DFT results

r²SCAN predicts that TiFeCoSi [F-43m, No. 216] has a formation energy per atom of -0.56 eV/atom. LDA gives Al4AsSb3 [P3m1] an aggregate shear-wave velocity VS of 2.792 km/s and a Debye characteristic temperature from elastic data of 308.8 K. GGA-PBEsol predicts that CdAlPS [R3m] has a static k value of 10.1. PET-OMat-S (machine-learned potential) predicts that hR24-WB3 [R-3m, No. 166] has a C44 of 245.8 GPa, a Poisson's ratio νH in the Hill approximation of 0.197, an isotropic aggregate VP of 7.863 km/s, an aggregate shear-wave velocity VS of 4.832 km/s and a Debye characteristic temperature from elastic data of 756.6 K. HISS+SOC predicts that Sr2NiCuSb2 [P-6m2] has a mean atomic volume of 25.7 Å^3/atom. LAK gives MgTaIr2 [Fm-3m, No. 225] a D(E) averaged from about 0.2 eV below to about 0.2 eV above EF of 0.901 states/eV per atom and an average vF of 3.272 10⁵ m/s. GGA-PBEsol predicts that ScTiB4 [Immm, No. 71] has a formation energy per atom of -1.00 eV/atom. PET-MAD-S 1.6 (machine-learned potential) gives Cd7ZnSe8 [P3m1, No. 156] (remark: without LO-TO splitting) a highest optical phonon frequency at Γ of 222 cm⁻¹.